First-principles data

formula & symmetry & case & functional & remark & result \\
\hline
RuSn$_2$ & I4/mcm & - & DFT-r2SCAN & - & D(E) averaged from about 0.4 eV below to about 0.4 eV above E$_F$ 0.611 states/eV per atom \\
Ti$_3$Mn$_8$Al & P3m1 & Hf$_\text{Ti}$ center (next to 3 Al, 12 Mn and 1 Ti), 1 out of 9 & DFT-r2SCAN & - & D(E) averaged from about 0.4 eV below to about 0.4 eV above E$_F$ 1.056 states/eV per atom \\
Fe$_{14}$CoGe & Cmmm & - & DFT-r2SCAN & - & D(E) averaged from about 0.4 eV below to about 0.4 eV above E$_F$ 0.546 states/eV per atom; spin polarization near the Fermi level -40.88 %; largest atomic spin magnetic moment 2.809 μ_B \\
Ca$_3$Pd$_2$ & R-3 & - & DFT-HSE06 & - & D(E) averaged from about 0.4 eV below to about 0.4 eV above E$_F$ 0.361 states/eV per atom \\
Ti$_4$Zn$_2$Al$_3$Ga$_3$ & Cm & - & vdW-DF3-opt1 & - & D(E) averaged from about 0.4 eV below to about 0.4 eV above E$_F$ 0.475 states/eV per atom \\
NaIrPb$_2$O$_6$ & R3 & neutral H$_\text{i}$ center, 40 atoms/cell & DFT-PBEsol & - & D(E) averaged from about 0.4 eV below to about 0.4 eV above E$_F$ 0.374 states/eV per atom \\
BaPtCu & P-6m2 & Ga$_\text{Pt}$ center, 1 out of 8 & DFT-PBEsol & - & D(E) averaged from about 0.4 eV below to about 0.4 eV above E$_F$ 0.464 states/eV per atom \\
Mg$_2$Au$_3$Ag$_3$Hg & Cm & - & WC & - & D(E) averaged from about 0.4 eV below to about 0.4 eV above E$_F$ 0.271 states/eV per atom \\
Ba$_3$Pt$_7$Cu$_2$ & R-3m & neutral Pt$_\text{Cu}$ center, 36 atoms/cell & DFT-r2SCAN & - & D(E) averaged from about 0.4 eV below to about 0.4 eV above E$_F$ 0.436 states/eV per atom \\
NbWMo2Se8 & Imm2 & neutral Se vacancy (site 2 of 4), 24-atom cell & DFT-HSE06 & doubtful: the cell's symmetry or starting geometry may have kept it from a lower structure & D(E) averaged from about 0.4 eV below to about 0.4 eV above E$_F$ 0.223 states/eV per atom \\
ordered Hf$_{0.6}$Ti$_{0.4}$N & I4/mmm & - & DFT-PBEsol & - & D(E) averaged from about 0.4 eV below to about 0.4 eV above E$_F$ 0.387 states/eV per atom \\
ScTaRuIr & F-43m & neutral Ru$_\text{Sc}$ center, 32 atoms/cell & r2SCAN+SOC & - & D(E) averaged from about 0.4 eV below to about 0.4 eV above E$_F$ 0.644 states/eV per atom \\